Simulation summary

[DFT-HSE06] Mg2Zn3S2O3 (space group P1): G_H = 36.55 GPa, VRH Young's modulus = 97.91 GPa, ΔH_mix relative to Mg2Zn3O5 (C2) and Mg2Zn3S5 (C2) = 66.34 meV/atom, Poisson's ratio (Hill) = 0.340, longitudinal sound speed in the polycrystalline material = 6.150 km s⁻¹, polycrystalline shear wave velocity = 3.032 km s⁻¹